Compound, Symmetry, Case, Theory, Remark, Result
O2SeSm2, "P-3m1, No. 164", -, r2SCAN, -, "rms displacement at 298 K (Sm, c) 0.065 Å; rms displacement at 298 K (Sm, perpendicular to c) 0.065 Å; rms displacement at 298 K (O, c) 0.075 Å; rms displacement at 298 K (O, perpendicular to c) 0.078 Å; rms displacement at 298 K (Se, c) 0.070 Å; rms displacement at 298 K (Se, perpendicular to c) 0.077 Å"
IrSe4Ta, "Cm, No. 8", -, r2SCAN+rVV10 and r2SCAN, -, electron Frohlich coupling 0.352; electron polaron binding 6.8 meV; electron polaron mass 0.57 m_e; hole Frohlich coupling 0.542; hole polaron binding 11 meV; hole polaron mass 1.3 m_e
GaMg2N4P, "Pmn21, No. 31", for T = 600 K, r2SCAN, -, median free path (heat carriers) 80 nm; median speed (heat carriers) 4.7 km/s; median lifetime (heat carriers) 15 ps
Ca4P2Te, "I-42d, No. 122", -, HSE06, -, electronic permittivity 7.34; refractive index 2.71; birefringence 0.016; reflectance below the gap 0.212; electronic polarisability 28.9 Å³ per formula unit
Au2CaS4Sn, "I222, No. 23", -, HSE06 + spin-orbit coupling, -, undoped Seebeck coefficient with scattering by density of states (900 K) -447 μV/K
Ba2O6PrRu, "Fm-3m, No. 225", -, HSE06, -, electronic permittivity 5.01; refractive index 2.24; birefringence 0.000; reflectance below the gap 0.146; electronic polarisability 21.4 Å³ per formula unit
As2CaO6, "P-31m, No. 162", for T = 600 K, r2SCAN, -, frequency below which heat is carried in 100 nm grains (50%) 123 cm-1; frequency below which heat is carried in 100 nm grains (90%) 382 cm-1
B2Co2Y, "I4/mmm, No. 139", -, r2SCAN, -, highest mode slope 3.6 cm-1/GPa; highest mode Gruneisen parameter 0.89; least Gruneisen parameter of modes from 50 cm-1 -0.17; bulk modulus 149 GPa
Cu2WS4, P-42m, -, r2SCAN+rVV10 and r2SCAN, -, strongest infrared line 445 cm-1; strongest infrared line's intensity 414 km/mol; total infrared intensity 500 km/mol; highest polar longitudinal frequency 456 cm-1
AgAl3As2Se2, "P-4m2, No. 115", -, r2SCAN, -, elastic constant (C11) 118 GPa; elastic constant (C12) 28.7 GPa; elastic constant (C13) 52.0 GPa; elastic constant (C33) 95.2 GPa; elastic constant (C44) 28.1 GPa; elastic constant (C66) 19.0 GPa
BiCaO3, "P21/c, No. 14", -, r2SCAN, has imaginary modes; without LO-TO splitting, top optical phonon 572 cm-1
Br3Cl4CsMo3, "P-31c, No. 163", -, HSE06, -, electronic permittivity 3.76; refractive index 1.94; birefringence 0.008; reflectance below the gap 0.102; electronic polarisability 36.5 Å³ per formula unit